According to r²SCAN+rVV10, the band of the O-H stretch of weakly hydrogen-bonded OH bonded to Si (the higher in wavenumber of 2 such; one mode per cell) at the reacting site after the step O-Ru(C5H5)* + H2O + H2O → O-Ru(OH)* + CpH + H2O (earlier: RuCp2 binds at O-H and loses Cp as CpH) on (101)-oriented alpha-cristobalite SiO2 with 4.9 Q3 Si-OH surface sites per nm² (cell covering 1.6 square nanometres) (remark: such values missed their lab check in r2SCAN+rVV10; the product may have lower forms) has a harmonic wavenumber of 3757 cm-1 and a harmonic wavenumber with D in place of H of 2736 cm-1.